DFT results

PET-OMat-S (machine-learned potential) predicts that RbCO3 (R-3c, #167) has a wavenumber of the lowest-lying optical phonon at the Brillouin zone centre (negative if imaginary) of 46.35 cm-1. PET-OMat-S (machine-learned potential) gives MoNiO3 (R-3, #148) (remark: doubtful: it relaxed to a cell whose proportions differ from the given one's by over 8%) a wavenumber of the lowest-lying optical phonon at the Brillouin zone centre (negative if imaginary) of 114.9 cm-1.